DFT results

[LAK] GaAlNP (P3m1): formation energy per atom = -0.59 eV per atom
[DFT (PBEsol)] VNbCN (Pmm2): formation energy per atom = -0.78 eV per atom
[PET-OMAD-S (machine-learned potential)] RbSn2PCl6 (P4/mmm): formation energy per atom = -0.60 eV per atom
[PET-OMat-S (machine-learned potential)] ordered Ga0.5Al0.5As0.5Sb0.5 (R3m): formation energy per atom = -0.26 eV per atom
[DFT (PBE)] Ti5VSn3 (P63/mcm): formation energy per atom = -0.28 eV per atom
[PET-OMAD-S (machine-learned potential)] ε-ditungsten carbide: formation energy per atom = -0.07 eV per atom [experiment: W2C (P-3m1): formation enthalpy -26.4 kJ/mol, or -0.0912 eV/atom (298 K)]
[DFT (r2SCAN)] GaTaO4 (gallium tantalate) (I41/amd): formation energy per atom = -2.57 eV per atom
[SevenNet-0 (machine-learned potential)] Re2FeB2 (P4/mbm) (remark: doubtful: it relaxed to a cell whose proportions differ from the given one's by over 8%): formation energy per atom = -0.27 eV per atom
[DFT-LDA] RuFe (Cmmm): formation energy per atom = 0.35 eV per atom
[DFT (PBEsol)] As2Se3 (arsenic triselenide), sheet: formation energy per atom = 0.03 eV per atom
[SevenNet-l3i5 (machine-learned potential)] ordered Cd0.75Zn0.25O (Pm-3m): formation energy per atom = -1.02 eV per atom
[DFT (PBE)] ScAl2InO6 (R3) (remark: doubtful: it includes the strain energy of another functional's geometry): formation energy per atom = -2.68 eV per atom
[DFT (PBE)] ordered CdS0.5Se0.5 (P-4m2): formation energy per atom = -0.65 eV per atom
[PET-OMAD-S (machine-learned potential)] GaAlNAs (R3m) (remark: doubtful: it includes the strain energy of another functional's geometry): formation energy per atom = -0.10 eV per atom
[DFT (PBE)] TiGe (P4/nmm) (remark: doubtful: it includes the strain energy of another functional's geometry): formation energy per atom = -0.41 eV per atom
[DFT (PBEsol)] HfWTe8 (P422) (remark: doubtful: it includes the strain energy of another functional's geometry): formation energy per atom = -0.25 eV per atom